Simulation summary

Task: estimate the HISS + one-dimensional multiphonon theory with HSE06 coupling result for the V_{As}-B_{Ga} complex in zinc-blende GaAs in F-43m, no. 216 (total magnetic moment 0 μB for q = +1 and 1 μB for q = 0, metastable configuration at q = 0) (remark: from an extrapolated curve; other routes probably dominate; such values missed their lab check badly, and real capture can be far faster).
Answer: direct multiphonon-emission cross section for valence-band hole capture at 300 K, q = 0 4.4e-23 cm²

Task: estimate the HISS + one-dimensional multiphonon theory with HSE06 coupling result for the V_{C}-F_{C} complex in 4H-SiC in P63mc, no. 186 (both on k sites of C, spin moment 1 μB in charge state +2 and 0 μB in charge state +1, metastable in charge state +1) (remark: from an extrapolated curve; other routes probably dominate; such values missed their lab check badly, and real capture can be far faster).
Answer: direct MPE electron capture cross section at 300 K (initial charge +2) 1.2e-20 cm²

Q: What does DD-r²SCAN + one-dimensional multiphonon theory with HSE06 coupling give for the As_{Ga} defect in β-Ga2O3 in C2/m, no. 12 (Ga site, CN = 4 (O), d_avg = 1.84 Å, M = 0 μB (q = +2), 1 μB (q = +1)) (remark: one charge is never the lowest (negative U); from an extrapolated curve; other routes probably dominate; such values missed their lab check badly, and real capture can be far faster)?
A: The direct MPE electron capture cross section at 300 K (initial charge +2) is 9.9e-14 cm².

Task: estimate the HSE06 + one-dimensional multiphonon theory result for the F_{i}-Li_{Zn} complex in InGaZnO4 in P2/m, no. 10 (cation-ordered structure, total magnetic moment 1 μB for q = -1 and 0 μB for q = -2) (remark: the pair isn't bound at some charges; from an extrapolated curve; near or past the s-wave limit, so it only shows fast capture; depends on where the coupling is taken; such values missed their lab check badly, and real capture can be far faster).
Answer: direct multiphonon-emission cross section for valence-band hole capture at 300 K, q = -2 4.1e-13 cm², direct multiphonon-emission cross section for valence-band hole capture at 150 K, q = -2 5.1e-13 cm², direct multiphonon-emission cross section for valence-band hole capture at 450 K, q = -2 4.3e-13 cm², hole trapping coefficient at 300 K via direct multiphonon emission, trap charge state -2 prior to capture 3.3e-06 cm³/s and local Arrhenius activation energy of the cross-section for capturing a hole at charge -2, near 300 K 0.00 eV